DFT results

Crystal  Symmetry  Method  Energy of formation [eV/atom]
RbVSe$_2$  Fddd, no. 70  r2SCAN+rVV10  -1.14
BaNiGa$_4$  Pmma, no. 51  r2SCAN  -0.43
CaAgP  Pnma, no. 62  r2SCAN  -0.86
Cu$_6$MgOF$_{11}$  P1, no. 1  r2SCAN  -1.90
CrZn$_3$  I4/mmm, no. 139  r2SCAN  -0.01
SnSbSe$_3$  P2$_1$/m, no. 11  r2SCAN+rVV10  -0.33
Rb$_2$AuGaCl$_6$  P1, no. 1  r2SCAN+rVV10  -1.58
Ba$_2$LuAuO$_6$  Fm-3m, no. 225  r2SCAN  -2.32
CaMg30NbO32  P4/mmm  r2SCAN  -2.89
K$_6$MoP$_4$  P6$_3$mc, no. 186  r2SCAN+rVV10  -0.55
Cr(Se2O5)(HSeO3)  Pnma  r2SCAN+U  -1.19
scottyite (BaCu$_2$Si$_2$O$_7$)  -  r2SCAN+U  -2.46
Cs$_2$HgZn$_2$Cl$_6$  P-1, no. 2  r2SCAN+rVV10  -1.61
Hf$_3$MoB$_4$  Pm, no. 6  r2SCAN  -0.77
AgCoF$_5$  C2/m, no. 12  r2SCAN+U  -1.78
PdAg3  I4/mmm  r2SCAN  -0.07
ScCdSn  Cmmm, no. 65  r2SCAN  -0.44
Na2CaP2O7  P-1  r2SCAN  -2.69
Rb$_2$LiUSe$_4$  P2/m, no. 10  r2SCAN+rVV10  -1.43
Mo4Fe2Si5  Ibam  r2SCAN  -0.33
Sr$_2$La$_4$Bi$_3$O$_2$  I4/mmm, no. 139  r2SCAN+rVV10  -1.87
FrBrCl  I4/mmm, no. 139  r2SCAN+rVV10  -1.52
TiNb$_8$  I4/mmm, no. 139  r2SCAN  0.02
Ba2SiN2  Cmce  r2SCAN  -0.90